With LAK on r2SCAN geometries, we obtain for an In atom (bonded to 6 O; 3.60 Å from the defect) at interstitial H (charge -1; as a hydroxyl; nearest metals Ga at 2.5 Å, In at 2.7 Å, Ga at 2.7 Å, In at 2.9 Å and Ga at 3.1 Å) in amorphous In-Ga-Zn oxide (In:Ga:Zn = 3:1:1) (remark: such values missed their lab check, which had only other elements; a learned potential made the glass; it may ionize in a larger cell; metals trap two of the electrons, and in HSE06 such forms are almost never as stable as charge +1; includes a lasting rearrangement of the glass) a QCC C_Q for In-115 of -188 MHz. Calculations on an In atom (bonded to 5 O; 3.58 Å from the defect) at an O vacancy (charge 0; the missing O was bonded to 2 In and 2 Zn; nearest metals Zn at 1.8 Å, In at 1.9 Å, Zn at 2.1 Å, In at 2.4 Å and Ga at 3.4 Å) in a-In–Ga–Zn–O with cation ratio In:Ga:Zn = 4:2:3 with LAK on r2SCAN geometries (remark: such values missed their lab check, which had only other elements; a learned potential made the glass) yield a QCC C_Q for In-115 of 159 MHz. With HSE06 on r2SCAN geometries, we obtain for an In atom (bonded to 6 O at 2.11 to 2.35 Å) in amorphous oxide of In and Ga in the atomic ratio 1:5 (melt-quench model no. 4, without defects) (remark: such values missed their lab check, which had only other elements; a learned potential made the glass) a QCC C_Q for In-115 of 185 MHz. With HSE06 on r2SCAN geometries, we obtain for an In atom (bonded to 5 O at 2.00 to 2.34 Å) in amorphous oxide of In and Ga in the atomic ratio 1:1 (melt-quench model no. 6, without defects) (remark: such values missed their lab check, which had only other elements; a learned potential made the glass) a QCC C_Q for In-115 of -318 MHz. With LAK on r2SCAN geometries, we obtain for an In atom (bonded to 4 O; to 5 O without the defect; 2.75 Å from the defect) at an O vacancy holding one H (charge +1; as H on metal; the missing O was bonded to 2 In and 2 Ga; nearest metals Ga at 1.9 Å, In at 2.3 Å, Ga at 2.5 Å, In at 2.8 Å and Ga at 3.6 Å) in amorphous In-Ga-Zn oxide (In:Ga:Zn = 2:3:1) (remark: such values missed their lab check, which had only other elements; a learned potential made the glass) a QCC C_Q for In-115 of 204 MHz. Calculations on an In atom (bonded to 5 O; 3.22 Å from the defect) at interstitial H (charge +1; as a hydroxyl; nearest metals Zn at 2.3 Å, In at 2.6 Å, In at 2.7 Å, In at 2.7 Å and In at 2.8 Å) in amorphous oxide of In and Zn in the atomic ratio 2:1 with HSE06 on r2SCAN geometries (remark: such values missed their lab check, which had only other elements; a learned potential made the glass; the structure isn't a minimum in HSE06) yield a QCC C_Q for In-115 of -150 MHz. With HSE06 on r2SCAN geometries, we obtain for an In atom (bonded to 5 O at 2.12 to 2.27 Å) in amorphous In-Ga oxide (In:Ga = 3:1) (defect-free, quenched sample 6) (remark: such values missed their lab check, which had only other elements; a learned potential made the glass) a QCC C_Q for In-115 of -118 MHz. With LAK on r2SCAN geometries, we obtain for an In atom (bonded to 6 O; to 5 O without the defect; 3.92 Å from the defect) at interstitial H (charge -1; as H on metal; nearest metals Zn at 1.5 Å, Zn at 1.8 Å, Zn at 1.9 Å, Zn at 2.9 Å and Zn at 3.4 Å) in a-In–Ga–Zn–O with cation ratio In:Ga:Zn = 2:1:3 (remark: such values missed their lab check, which had only other elements; a learned potential made the glass; usually not the lowest form at this charge; includes a lasting rearrangement of the glass) a QCC C_Q for In-115 of 305 MHz. Calculations on an In atom (bonded to 6 O; 2.37 Å from the defect) at an O vacancy (charge +2; the missing O was bonded to 2 In and 1 Zn; nearest metals In at 1.7 Å, In at 2.4 Å, Zn at 2.8 Å, Ga at 3.1 Å and Zn at 3.5 Å) in amorphous In-Ga-Zn oxide (In:Ga:Zn = 2:1:2) with LAK on r2SCAN geometries (remark: such values missed their lab check, which had only other elements; a learned potential made the glass) yield a QCC C_Q for In-115 of -216 MHz. Calculations on an In atom (bonded to 5 O; 2.82 Å from the defect) at an O vacancy holding one H (charge +1; as H on metal; the missing O was bonded to 3 In and 1 Ga; nearest metals Ga at 1.7 Å, In at 2.4 Å, In at 2.4 Å, In at 2.8 Å and Zn at 3.5 Å) in a-In–Ga–Zn–O with cation ratio In:Ga:Zn = 5:1:6 with r²SCAN (remark: such values missed their lab check, which had only other elements; a learned potential made the glass) yield a QCC C_Q for In-115 of 261 MHz and a quadrupolar asymmetry of 0.12. With HSE06 on r2SCAN geometries, we obtain for an In atom (bonded to 5 O at 2.06 to 2.18 Å) in a-In–Ga–Zn–O with cation ratio In:Ga:Zn = 1:3:6 (melt-quench model no. 8, without defects) (remark: such values missed their lab check, which had only other elements; a learned potential made the glass) a QCC C_Q for In-115 of 318 MHz. With HSE06 on r2SCAN geometries, we obtain for an In atom (bonded to 6 O at 2.10 to 2.25 Å) in amorphous In-Zn oxide (In:Zn = 5:1) (defect-free, quenched sample 4) (remark: such values missed their lab check, which had only other elements; a learned potential made the glass) a QCC C_Q for In-115 of -148 MHz. Calculations on an In atom (bonded to 4 O; 3.68 Å from the defect) at an O vacancy holding one H (charge +1; as H on metal; the missing O was bonded to 1 In and 3 Zn; nearest metals Zn at 1.7 Å, In at 1.9 Å, Zn at 2.2 Å, Zn at 2.7 Å and In at 3.3 Å) in amorphous oxide of In and Zn in the atomic ratio 1:2 with HSE06 on r2SCAN geometries (remark: such values missed their lab check, which had only other elements; a learned potential made the glass; the sign means little, as η is near 1) yield a QCC C_Q for In-115 of 182 MHz. Calculations on an In atom (bonded to 6 O at 2.10 to 2.32 Å) in amorphous In-Ga-Zn oxide (In:Ga:Zn = 10:1:1) (defect-free, quenched sample 6) with r²SCAN (remark: such values missed their lab check, which had only other elements; a learned potential made the glass) yield a QCC C_Q for In-115 of 211 MHz and a quadrupolar asymmetry of 0.69. With HSE06 on r2SCAN geometries, we obtain for an In atom (bonded to 5 O; to 6 O without the defect; 2.94 Å from the defect) at interstitial H (charge -1; as a hydroxyl; nearest metals Ga at 2.3 Å, In at 2.5 Å, Ga at 2.5 Å, In at 2.6 Å and In at 2.9 Å) in amorphous In-Ga-Zn oxide (In:Ga:Zn = 3:2:1) (remark: such values missed their lab check, which had only other elements; a learned potential made the glass; metals trap two of the electrons, and in HSE06 such forms are almost never as stable as charge +1; includes a lasting rearrangement of the glass) a QCC C_Q for In-115 of -222 MHz. With r²SCAN, we obtain for an In atom (with a share of the trapped electrons; neighbours O at 2.06, 2.18 and 2.20 Å; nearest metal In at 2.79 Å; 2.01 Å from the defect) at an O vacancy (charge 0; the missing O was bonded to 4 In; nearest metals In at 2.0 Å, In at 2.1 Å, In at 2.5 Å, In at 2.7 Å and Ga at 3.4 Å) in a-In–Ga–Zn–O with cation ratio In:Ga:Zn = 4:1:1 (remark: such values missed their lab check, which had only other elements; a learned potential made the glass) a QCC C_Q for In-115 of -333 MHz and a quadrupolar asymmetry of 0.43. Calculations on an In atom (bonded to 5 O at 2.01 to 2.50 Å) in a-In–Ga–Zn–O with cation ratio In:Ga:Zn = 5:1:3 (melt-quench model no. 5, without defects) with HSE06 on r2SCAN geometries (remark: such values missed their lab check, which had only other elements; a learned potential made the glass) yield a QCC C_Q for In-115 of 339 MHz. With r²SCAN, we obtain for an In atom (bonded to 5 O; 3.14 Å from the defect) at interstitial H (charge -1; as a hydroxyl; nearest metals In at 2.5 Å, In at 2.6 Å, In at 2.8 Å, In at 2.8 Å and In at 3.0 Å) in amorphous-phase In2O3 (remark: such values missed their lab check, which had only other elements; a learned potential made the glass; it may ionize in a larger cell; metals trap two of the electrons, and in HSE06 such forms are almost never as stable as charge +1; includes a lasting rearrangement of the glass) a QCC C_Q for In-115 of -227 MHz and a quadrupolar asymmetry of 0.45. Calculations on an In atom (bonded to 5 O at 2.09 to 2.29 Å) in amorphous oxide of In and Ga in the atomic ratio 1:2 (melt-quench model no. 4, without defects) with HSE06 on r2SCAN geometries (remark: such values missed their lab check, which had only other elements; a learned potential made the glass) yield a QCC C_Q for In-115 of -267 MHz. With HSE06 on r2SCAN geometries, we obtain for an In atom (bonded to 6 O at 2.14 to 2.32 Å) in amorphous oxide of In and Ga in the atomic ratio 2:1 (melt-quench model no. 7, without defects) (remark: such values missed their lab check, which had only other elements; a learned potential made the glass; the sign means little, as η is near 1) a QCC C_Q for In-115 of 141 MHz. With HSE06 on r2SCAN geometries, we obtain for an In atom (bonded to 5 O at 2.10 to 2.12 Å) in a-In–Ga–Zn–O with cation ratio In:Ga:Zn = 1:4:1 (melt-quench model no. 6, without defects) (remark: such values missed their lab check, which had only other elements; a learned potential made the glass) a QCC C_Q for In-115 of 151 MHz. With HSE06 on r2SCAN geometries, we obtain for an In atom (bonded to 6 O; 3.95 Å from the defect) at an O vacancy with one H 2.1 Å away (charge -1; as H on metal; the missing O was bonded to 2 In and 1 Ga; the metals nearest to the vacant site are Ga at 1.5 Å, In at 1.7 Å, In at 2.3 Å, Ga at 3.8 Å and In at 3.9 Å) in a-In–Ga–Zn–O with cation ratio In:Ga:Zn = 2:1:1 (remark: such values missed their lab check, which had only other elements; a learned potential made the glass; metals trap two of the electrons, and in HSE06 such forms are almost never as stable as charge +1) a QCC C_Q for In-115 of 113 MHz. Calculations on an In atom (with a share of the trapped electrons; neighbours O at 2.06, 2.09 and 2.13 Å; nearest metal Zn at 2.76 Å; 1.78 Å from the defect) at an O vacancy (charge 0; the missing O was bonded to 1 In and 2 Zn; nearest metals Zn at 1.6 Å, Zn at 1.7 Å, In at 1.8 Å, Zn at 2.8 Å and In at 3.0 Å) in a-In–Ga–Zn–O with cation ratio In:Ga:Zn = 1:1:4 with r²SCAN (remark: such values missed their lab check, which had only other elements; a learned potential made the glass; the sign means little, as η is near 1) yield a QCC C_Q for In-115 of -151 MHz and a quadrupolar asymmetry of 0.98.